Computed values

At the r²SCAN level, a dilute Al solute in Ta3C (space group R-3m) shows a ΔH_sol(Al on C site) of 4.40 eV, a solution energy of Al on the C site at saturation of 5.39 eV and a ΔV per Al-for-C substitution of 12.4 Å3.